Task: estimate the r²SCAN with semicore states result for an O atom (bonded to 1 Ga and 2 Zn at 1.81 to 1.92 Å) (the lower in coupling of 2 such) in low-density amorphous InGaZnO$_{4}$ (4.75 g/cm³) (pristine structure from quench run 4) (remark: such values missed their lab check; a learned potential made the glass).
Answer: ¹⁷O quadrupole coupling constant (C_Q) 3.91 MHz

Q: What does DFT-PBEsol give for Er-doped layered hexagonal GaN (4.17% of cation sites, layers held flat) (zero stress, one Ga$_{46}$Er$_{2}$N$_{48}$ special quasirandom structure (SQS)) (remark: not checked against measurements)?
A: The energy relative to the wurtzite phase is 432.2 meV per formula unit.